Computed values

When an isolated pair of neutral Ag and Bi atoms (lowest electronic state found) is calculated with scalar-relativistic r2SCAN, the HOMO eigenvalue at an interatomic distance of 1.5 Å is -5.18 eV, the HOMO eigenvalue at an interatomic distance of 1.6 Å is -5.36 eV, the HOMO eigenvalue at an interatomic distance of 1.8 Å is -5.29 eV, the HOMO eigenvalue at an interatomic distance of 2 Å is -5.19 eV, the HOMO eigenvalue at an interatomic distance of 2.2 Å is -5.15 eV and the HOMO eigenvalue at an interatomic distance of 2.4 Å is -5.14 eV. When NH₃ adsorbed at the a-HfO₂ surface with an F density of 6.7 per nm² (not dissociated, surface concentration 0.84E14 cm-2) is calculated with ωB97M-V//r2SCAN+rVV10 (remark: not checked against measurements; one small patch, and a learned potential made the glass; the surface is metastable, as it has a lower form; a bond of the surface opens), the binding energy to the surface (negative if bound) is -1.58 eV.